compound & space group & method & remark & energy of mixing from Hf2TiNi and Zr2TiNi in the P4/mmm structure [meV/atom] \\
\hline
HfZrTiNi & I4/mmm, tetragonal & DFT-LDA & doubtful: it includes the strain energy of another functional's geometry & 0.422 \\